Simulation summary

Nd2CoO4 in I4/mmm, (001) surface by r2SCAN (remark: may be polar) -> surface energy 2.00 J/m^2
Y6In3O2 in #139 by r2SCAN -> shear modulus μ 33 GPa, Young's modulus 86 GPa
Er2GeI2 in R-3m, (0001) surface by r²SCAN+rVV10 (remark: 4f levels left out) -> ionisation energy 4.67 eV
Dy3Sc2Ga3O12 garnet by DD-r²SCANH (remark: 4f levels left out) -> Eg^dir − Eg (DD-r2SCANH) 0.00 eV
HgBe2Te3 in #44, H interstitial (H_i) by r²SCAN+rVV10, against HSE06's band edges -> donor depth below Ec 1.30 eV, acceptor level above the VBM 0.61 eV, depth of the deepest CTL from the closest band edge 0.61 eV, formation energy of H_i⁺ at the VBM 1.31 eV
Cu3VSe2S2 in #35 by r²SCANh -> calculated band gap Eg 1.68 eV
NdAgCl4 in #2 by r²SCAN+rVV10 -> cell volume per atom 25.5 Å³ per atom
MgMnCr5Te8 in #12 by r2SCAN -> enthalpy of formation -0.50 eV/atom
LiNbO3-type PbNiO3 by HSE06 -> cell volume per atom 11.7 Å³ per atom
K2MnBAsO6 in P21 by r²SCAN+U -> cell volume per atom 15.1 Å³ per atom
Ra3GaN3 in #64 by r2SCAN -> enthalpy of formation -0.38 eV/atom
YSc2 in #191, (11-22) surface by r2SCAN -> surface energy 1.16 J/m^2